crystal; system; functional; remark; result
Si0.5Ge0.5(100)-(2×1), with one Cl on each dimer atom, after replacing 3.3 Cl per nm² by F; reaction Cl(surface) + HF(g) → F(surface) + HCl(g), 1.23 nm² cell; RPA@PBEsol//r2SCAN+rVV10; "r2SCAN+rVV10 missed its lab check on metals; one random arrangement of the alloy"; mean energy of reaction for building up this coverage from zero -0.14 eV
Cl-substituted hydroxylated α-Al₂O₃(0001), initially 15.3 bridging OH per nm², with 10.2 per nm² of them replaced by Cl; reaction OH(surface) + HCl(g) → Cl(surface) + H2O(g), cell area 1.37 nm²; (RPA+rSE)@PBEsol//r2SCAN+rVV10; "not checked against measurements; a rebuilt layer, which a real surface needn't reach"; mean energy of reaction for building up this coverage from zero 0.49 eV
initially bare Al(110), after adsorbing 8.9 O per nm²; reaction O(g) → O(surface), 0.90 nm² cell; r2SCAN+rVV10; "this method missed its lab check; a rebuilt layer, which a real surface needn't reach"; mean energy of reaction for building up this coverage from zero -7.64 eV
slab of Mo(110) with preadsorbed O (0.50 ML, 2×1 pattern, threefold hollow positions) and 21.5 F atoms subsequently adsorbed per nm²; reaction HF(g) → F(surface) + 1/2 H2(g), cell area 1.12 nm²; RPBE//r2SCAN+rVV10; "r2SCAN+rVV10 missed its lab check; a rebuilt layer, which a real surface needn't reach"; mean energy of reaction for building up this coverage from zero -0.31 eV
initially bare monoclinic ZrO₂ (-111) surface after exchanging 0.8 O nm⁻² for 2 Br apiece; reaction O(surface) + 2 HBr(g) → 2 Br(surface) + H2O(g), cell area 1.33 nm²; HSE06//r2SCAN+rVV10; not checked against measurements; mean energy of reaction for building up this coverage from zero -2.12 eV
hydroxylated monoclinic HfO₂(-111), with 2.3 terminal OH and 2.3 bridging OH per nm², after replacing 0.8 OH per nm² by Br; reaction OH(surface) + 1/2 Br2(g) → Br(surface) + 1/2 O2(g) + 1/2 H2(g), cell area 1.31 nm²; r2SCAN+rVV10; not checked against measurements; mean energy of reaction for building up this coverage from zero 1.29 eV
fluorine-covered MgO(111) starting from 13.1 bridge-bonded F per nm², after 1.1 substitutions per nm² of one O by 2 F; reaction O(surface) + 2 HF(g) → 2 F(surface) + H2O(g), cell area 0.92 nm²; RPBE//r2SCAN+rVV10; "not checked against measurements; a rebuilt layer, which a real surface needn't reach"; mean energy of reaction for building up this coverage from zero -0.49 eV
Si(100)-(2×1) passivated with one Cl per dimer atom, in which 0.8 Cl/nm² have been swapped for F; reaction Cl(surface) + 1/2 F2(g) → F(surface) + 1/2 Cl2(g), cell area 1.18 nm²; RPBE//r2SCAN+rVV10; r2SCAN+rVV10 missed its lab check on metals; mean energy of reaction for building up this coverage from zero -2.07 eV
H/NiSi(010) (coverage 21.3 atoms nm⁻², clean starting surface, Pnma cell with b shortest); reaction 1/2 H2(g) → H(surface), cell area 1.13 nm²; r2SCAN+rVV10; "not checked against measurements; a rebuilt layer, which a real surface needn't reach; the starting surface has a lower form"; "mean energy of reaction for building up this coverage from zero -0.24 eV; avg. reaction energy, initial coverage 14.2 nm⁻², final coverage as stated 0.01 eV"
initially bare Ru(0001), after adsorbing 7.9 S per nm²; reaction S(g) → S(surface), 0.76 nm² cell; rev-vdW-DF2//r2SCAN+rVV10; r2SCAN+rVV10 missed its lab check; mean energy of reaction for building up this coverage from zero -5.47 eV
initially bare Ir(111), after adsorbing 15.7 Cl per nm²; reaction 1/2 Cl2(g) → Cl(surface), 0.76 nm² cell; r2SCAN+rVV10; "this method missed its lab check; a rebuilt layer, which a real surface needn't reach"; "mean energy of reaction for building up this coverage from zero -1.25 eV; avg. reaction energy, initial coverage 11.8 nm⁻², final coverage as stated -0.50 eV"
AlN(10-10), with one OH on each top Al and one H on each top N, after replacing 4.3 OH per nm² by Cl; reaction OH(surface) + HCl(g) → Cl(surface) + H2O(g), 0.93 nm² cell; r2SCAN+rVV10; "not checked against measurements; the starting surface has a lower form"; "mean energy of reaction for building up this coverage from zero -0.11 eV; avg. reaction energy, initial coverage 2.2 nm⁻², final coverage as stated -0.05 eV"